DFT results

## boron arsenide (No. 216), Li interstitial at the As-core 90° Shockley partial dislocation, Burgers vector 1/6⟨112⟩, line along ⟨110⟩, glide plane (111), core structure: glide set, with the double-period reconstruction, one defect per 13.5 Å of line
r2SCAN results
shortest interatomic distance from Li in the bulk crystal (charge state +1): 2.12 Å
Löwdin partial charge of Li in the bulk for the +1 charge state: 0.77 e